monoclinic zirconium dioxide, Rh dopant on a Zr site (Rh_Zr), charge 0, spin 1/2, about C1 symmetry, nucleus: Zr with 7 O at 2.07 to 2.27 Å, 3.61 Å from the atom with the most spin by PBEsol on HSE06 geometries (remark: hardly checked against measurements for such a metal; the isotropic part lacks core polarization) -> axial hyperfine parameter b of ⁹¹Zr (defined by A∥ = a + 2b) -1.21 MHz
HfZrO4 (Pc), La on Hf's site next to Mg on Hf's site, polar orthorhombic phase, Hf and Zr in alternate (001) planes, charge 0, spin 1/2, about C1 symmetry, nucleus: Zr with 7 O at 2.04 to 2.30 Å, 2.1 Å from the atom with the most spin by DD-PBE0 on HSE06 geometries (remark: a lower, rearranged state exists; the isotropic part lacks core polarization) -> axial hyperfine parameter b of ⁹¹Zr (defined by A∥ = a + 2b) 0.55 MHz
w-aluminum nitride, Ti dopant on an Al site next to a Zr dopant on an Al site (Ti_Al–Zr_Al), charge +1, spin 1/2, about Cs symmetry, nucleus: Zr with 5 N at 2.03 to 2.87 Å, part of the defect, 3.12 Å from the atom with the most spin by r2SCAN on HSE06 geometries (remark: hardly checked against measurements for such a metal; the isotropic part lacks core polarization; in a test radical the isotropic part was over 25% off the all-electron value) -> axial hyperfine parameter b of ⁹¹Zr (defined by A∥ = a + 2b) -2.26 MHz
monoclinic hafnia, Zr dopant on a Hf site next to Cu in an interstitial position (Zr_Hf–Cuᵢ), charge 0, spin 1/2, about C1 symmetry, nucleus: Zr with 7 O at 2.10 to 2.32 Å and 1 Cu at 2.55 Å, part of the defect and with the most spin by r2SCAN on HSE06 geometries (remark: hardly checked against measurements for such a metal; this charge is never the stable one; the orbital term is left out, and may be large; the isotropic part lacks core polarization; in a test radical the isotropic part was over 25% off the all-electron value) -> axial hyperfine parameter b of ⁹¹Zr (defined by A∥ = a + 2b) -12.2 MHz
low quartz (silicon dioxide), As dopant on a Si site next to a Zr dopant on a Si site (As_Si–Zr_Si), charge 0, spin 1/2, about C1 symmetry, nucleus: Zr with 5 O at 1.92 to 2.84 Å, part of the defect, 3.25 Å from the atom with the most spin by r2SCAN on HSE06 geometries (remark: this charge is never the stable one; the isotropic part lacks core polarization; in a test radical the isotropic part was over 25% off the all-electron value) -> axial hyperfine parameter b of ⁹¹Zr (defined by A∥ = a + 2b) -0.22 MHz
alpha-aluminum oxide, Zr dopant on an Al site next to a Zr dopant on an Al site (Zr_Al–Zr_Al), charge +1, spin 1/2, about D3 symmetry, nucleus: Zr with 6 O at 2.02 to 2.16 Å, part of the defect and with the most spin, mean of 2 alike by PBEsol on HSE06 geometries (remark: hardly checked against measurements for such a metal; the orbital term is left out, and may be large; the isotropic part lacks core polarization) -> axial hyperfine parameter b of ⁹¹Zr (defined by A∥ = a + 2b) -10.7 MHz
zircon (ZrSiO₄), H in an interstitial position next to H in an interstitial position (Hᵢ–Hᵢ), charge +1, spin 1/2, about C1 symmetry, nucleus: Zr with 8 O at 2.16 to 2.49 Å, with the most spin by DD-PBE0 on HSE06 geometries (remark: hardly checked against measurements for such a metal; this charge is never the stable one; the orbital term is left out, and may be large; the isotropic part lacks core polarization) -> axial hyperfine parameter b of ⁹¹Zr (defined by A∥ = a + 2b) 25.4 MHz